Simulation summary

r2SCAN meta-GGA run on monoclinic Mg3Y2Si3N8 (space group Pm), neutral Mg monovacancy (site 2 of 2), 32-atom supercell finished: avg. 1NN radial relaxation around the defect (+ outward, − inward) = 0.278 Å, largest displacement of a host atom = 0.391 Å
r2SCAN meta-GGA run on trigonal AlSnO3 (space group P-31m), Ge replacing Al, 1/6 substitution finished: ΔE_sub = 4.83 eV
r2SCAN meta-GGA run on Ca2H3Cl (space group P-3m1) finished: volume per atom = 14.0 Å³/atom
HISS run on (010) monoclinic AgH3NBr surface (space group P21/m), 8.9 Å thin film finished: calculated band gap = 4.29 eV
HSE06 hybrid DFT run on tetragonal AuCu3 (space group I4/mmm), neutral Au monovacancy, 32-atom cell, Cu-rich growth conditions (remark: doubtful: it includes the strain energy of another functional's geometry) finished: formation enthalpy = 1.12 eV
TM run on Ni4Au2Si7, film with its surfaces parallel to the (001) planes, approx. thickness 8 Å, Pt instead of the outermost Ni finished: vacuum work function = 5.06 eV
r2SCAN+rVV10 run on (111) cubic MnIr3 surface (space group Pm-3m), 4.4 Å thin film finished: vacuum work function = 4.94 eV
rSCAN run on monoclinic MgZr3Sc3Sn (space group Pm) finished: N(E) within ~0.4 eV of E_F = 1.186 states/eV per atom
DFT (PBEsol) run on tetragonal TiPtNiZn (space group I-4m2) finished: formation enthalpy = -0.65 eV atom⁻¹
DD-RSH-CAM run on monoclinic Li4Ca3Si2N6 (space group C2/m), neutral N self-interstitial, 30-atom supercell finished: calculated maximum bandgap in the neighbourhood of the Fermi energy = 3.644 eV, calculated highest occupied to lowest unoccupied eigenvalue gap = 3.644 eV, net magnetic moment of the simulation cell (spin only) = 1 μB, highest spin magnetic moment among all atomic sites = 0.334 μB
rev-vdW-DF2 run on tetragonal CaPtIn5 (space group P4/mmm), Cd replacing In (11-fold site), 1/20 substitution finished: N(E) within ~0.4 eV of E_F = 0.339 states/eV per atom
N12 run on Y3AgCu2 (space group P4/mmm), (110) surface, 7.4 Å film (remark: doubtful: it includes the strain energy of another functional's geometry) finished: surface energy σ = 1.22 J m⁻²
r2SCAN+D3(BJ) run on monoclinic Ti2Sn3Se10 (space group C2/m), nanosheet, 1L finished: valence band maximum below the vacuum level = 6.10 eV
r2SCAN+rVV10 run on tetragonal Cs2GeF2Cl4 (space group I4/mmm), Ga replacing Ge, 1/4 substitution finished: ΔE_sub = 0.88 eV
r2SCAN meta-GGA run on orthorhombic GaAlB2As4 (space group Amm2), Pb replacing Ga, 1/4 substitution finished: ΔE_sub = 2.77 eV
DFT-LDA run on cubic CuGa5O8 (space group F-43m) finished: N(E) within ~0.4 eV of E_F = 0.477 states/eV per atom, near-E_F spin polarization = -8.24 %, highest spin magnetic moment among all atomic sites = 0.080 μB
DFT (PBEsol) run on (101) tetragonal Ru2Co2CuAl5 surface (space group P4/mmm), 11.6 Å thin film finished: N(E) within ~0.2 eV of E_F = 0.534 states/eV per atom, highest spin magnetic moment among all atomic sites = 1.429 μB
HISS run on orthorhombic TaNiP (space group Pnma), neutral B interstitial defect, 24-atom supercell finished: N(E) within ~0.4 eV of E_F = 0.231 states/eV per atom
DFT (PBEsol) run on monoclinic RuPtO4 (space group P21/c), neutral B interstitial defect, 24-atom cell, chemical potentials of the pure elements finished: formation enthalpy = -0.66 eV
r2SCAN+D4 run on (001) monoclinic Ag2SO3 surface (space group P21/c), 14.1 Å thin film finished: E_vac − E_CBM = 3.45 eV
HSE06 hybrid DFT run on rhombohedral Cu7Al (space group R-3m) (remark: doubtful: it includes the strain energy of another functional's geometry) finished: formation enthalpy = -0.01 eV atom⁻¹
DFT (PBEsol) run on tetragonal Ba2IrGaN (space group P4/mmm), Sr replacing Ba, 1/12 substitution finished: ΔE_sub = -0.01 eV
DFT (PBEsol) run on (110) B2 ZrCo surface, 13.3 Å thin film (remark: not the ground state) finished: net magnetization = 0.03 Bohr magnetons per atom
LDA (VWN) run on tetragonal TiVMo6 (space group P4/mmm), Zr replacing vanadium, 1/4 substitution finished: N(E) within ~0.4 eV of E_F = 0.695 states/eV per atom